{"formula": "Au1 Pb4 Rb3", "sg": "Pmmn, orthorhombic", "xc": "r2SCAN", "density [g/cc]": 6.41, "energy above the convex hull of competing phases [meV/atom]": -37, "cohesive energy per atom [eV per atom]": 2.48}
{"formula": "Co2 Hf4 In4 Sn1", "sg": "P2/m, monoclinic", "xc": "r2SCAN", "density [g/cc]": 10.71, "energy above the convex hull of competing phases [meV/atom]": 15, "cohesive energy per atom [eV per atom]": 4.68, "DOS(EF) [per eV per atom]": 0.37}
{"formula": "CuMg2InSe4", "sg": "Cm", "xc": "r2SCAN", "average volume per atom [Å³ per atom]": 25}
{"formula": "Ga2 S2 Te1", "sg": "I41md, tetragonal", "xc": "r2SCAN+rVV10", "G [GPa]": 24, "elastic modulus [GPa]": 57}